Simulation summary

- RbBeP [P-6m2]: HSE06 (remark: without LO-TO splitting) ω_max(Γ) 601 cm^-1
- MoVF6 [R-3]: HSE06 (remark: without LO-TO splitting) ω_max(Γ) 627 cm^-1